GGA-PBEsol run on MgY4In3, slab model of the (100) surface, about 10 Å thick ({110} on the underlying cubic axes), with Hg for the outermost In finished: ⟨d_NN⟩ = 3.135 Å, z_max − z_min of the atomic positions = 8.232 Å, nearest-neighbor distance between a substituted site and the rest of the film = 3.071 Å
r²SCAN run on rhombohedral VZrCN in R-3m, (11-20) facet, 7.7 Å film finished: ⟨d_NN⟩ = 2.040 Å, vertical distance between the film's topmost and bottommost nuclei = 6.332 Å, minimum atomic pair distance r_min = 1.897 Å
HSE run on CdInSbSe in R3m, (11-20) surface, 6.7 Å film finished: ⟨d_NN⟩ = 2.677 Å, vertical distance between the film's topmost and bottommost nuclei = 5.234 Å, minimum atomic pair distance r_min = 2.589 Å
r²SCAN run on orthorhombic WMo2Ge6 in Fmmm, (100) facet, 9.3 Å film finished: ⟨d_NN⟩ = 2.584 Å, vertical distance between the film's topmost and bottommost nuclei = 7.211 Å, minimum atomic pair distance r_min = 2.555 Å
GGA-PBEsol run on rhombohedral Ru3RhCo3 in R3m, (11-20) facet, 5.2 Å film finished: ⟨d_NN⟩ = 2.423 Å, vertical distance between the film's topmost and bottommost nuclei = 3.928 Å, minimum atomic pair distance r_min = 2.337 Å
r²SCAN run on Ti8Ta in I4/mmm, (110) surface, 18.4 Å film finished: ⟨d_NN⟩ = 2.849 Å, vertical distance between the film's topmost and bottommost nuclei = 16.25 Å, minimum atomic pair distance r_min = 2.776 Å
GGA-PBEsol run on monoclinic NiCo2Se4 in C2/m, (010) facet, 8.9 Å film finished: ⟨d_NN⟩ = 2.278 Å, vertical distance between the film's topmost and bottommost nuclei = 7.502 Å, minimum atomic pair distance r_min = 2.190 Å
GGA-PBEsol run on trigonal TaMoN2 in P-3m1, (11-20) facet, 8.6 Å film finished: ⟨d_NN⟩ = 2.100 Å, vertical distance between the film's topmost and bottommost nuclei = 6.939 Å, minimum atomic pair distance r_min = 2.027 Å
r²SCAN run on orthorhombic TiTaMo2 in Cmcm, (110) facet, 10.3 Å film finished: ⟨d_NN⟩ = 2.619 Å, vertical distance between the film's topmost and bottommost nuclei = 8.742 Å, minimum atomic pair distance r_min = 2.506 Å
HSE06+D3 run on CdCl2-type magnesium dichloride, isolated sheet, 1 layer finished: ⟨d_NN⟩ = 2.501 Å, z_max − z_min of the atomic positions = 2.731 Å, a-axis lattice constant = 3.630 Å
HSE run on rhombohedral ScCuOS in R-3m, (11-20) facet, 5.4 Å film finished: ⟨d_NN⟩ = 2.142 Å, vertical distance between the film's topmost and bottommost nuclei = 4.145 Å, minimum atomic pair distance r_min = 1.993 Å
GGA-PBEsol run on WCr, slab model of the (001) surface, about 13 Å thick ({110} on the underlying cubic axes), with Mn for the outermost Cr finished: ⟨d_NN⟩ = 2.533 Å, z_max − z_min of the atomic positions = 10.55 Å, nearest-neighbor distance between a substituted site and the rest of the film = 2.441 Å
r²SCAN run on rhombohedral Co3Ni in R-3m, (11-20) facet, 7.3 Å film finished: ⟨d_NN⟩ = 2.349 Å, vertical distance between the film's topmost and bottommost nuclei = 5.949 Å, minimum atomic pair distance r_min = 2.331 Å
r²SCAN run on HfZrBiSb in P-3m1, (11-20) surface, 4.1 Å film finished: ⟨d_NN⟩ = 2.868 Å, vertical distance between the film's topmost and bottommost nuclei = 3.186 Å, minimum atomic pair distance r_min = 2.844 Å
r²SCAN run on rhombohedral V2IrC in R3m, (11-20) facet, 8.5 Å film finished: ⟨d_NN⟩ = 2.107 Å, vertical distance between the film's topmost and bottommost nuclei = 7.288 Å, minimum atomic pair distance r_min = 1.959 Å
GGA-PBEsol run on Ca2In2Bi3, slab model of the (001) surface, about 10 Å thick ({0001} on the underlying hexagonal axes), with Ga for the outermost In finished: ⟨d_NN⟩ = 3.022 Å, z_max − z_min of the atomic positions = 7.662 Å, nearest-neighbor distance between a substituted site and the rest of the film = 2.948 Å
r²SCAN run on hexagonal ZrCoC in P-62m, (10-10) facet, 15.4 Å film finished: ⟨d_NN⟩ = 2.247 Å, vertical distance between the film's topmost and bottommost nuclei = 14.71 Å, minimum atomic pair distance r_min = 2.087 Å
HSE run on orthorhombic YCuO3 in Pbcm, (010) facet, 6.1 Å film finished: ⟨d_NN⟩ = 1.905 Å, vertical distance between the film's topmost and bottommost nuclei = 4.227 Å, minimum atomic pair distance r_min = 1.783 Å
HSE run on tetragonal Tl2ZnF4 in I4/mmm, (100) facet, 4.1 Å film finished: ⟨d_NN⟩ = 2.174 Å, vertical distance between the film's topmost and bottommost nuclei = 3.535 Å, minimum atomic pair distance r_min = 1.946 Å
HSE run on tetragonal Mg2HgZn2Se5 in I-4m2, (100) facet, 4.1 Å film finished: ⟨d_NN⟩ = 2.443 Å, vertical distance between the film's topmost and bottommost nuclei = 2.964 Å, minimum atomic pair distance r_min = 2.373 Å
GGA-PBEsol run on BaCoSi2, slab model of the (100) surface, about 10 Å thick (on the ordered crystal's own axes), with Ca for the outermost Ba finished: ⟨d_NN⟩ = 2.493 Å, z_max − z_min of the atomic positions = 7.786 Å, nearest-neighbor distance between a substituted site and the rest of the film = 3.038 Å
r²SCAN run on tetragonal TiRu5Si4 in P4/mmm, (110) facet, 6.2 Å film finished: ⟨d_NN⟩ = 2.483 Å, vertical distance between the film's topmost and bottommost nuclei = 4.436 Å, minimum atomic pair distance r_min = 2.427 Å
GGA-PBEsol run on Zr2Co2Sn, slab model of the (100) surface, about 11 Å thick (on the ordered crystal's own axes), with Fe for the outermost Co finished: ⟨d_NN⟩ = 2.578 Å, z_max − z_min of the atomic positions = 9.175 Å, nearest-neighbor distance between a substituted site and the rest of the film = 2.504 Å
rVV10 run on orthorhombic vanadium diselenide in Cmce, isolated sheet, 2 layers finished: ⟨d_NN⟩ = 2.525 Å, z_max − z_min of the atomic positions = 9.676 Å, average interlayer distance d = 6.457 Å